First-principles data

N12 run on monoclinic Sn2Bi2Te2S3 (space group Cm) finished: atomic volume = 31 Å³/atom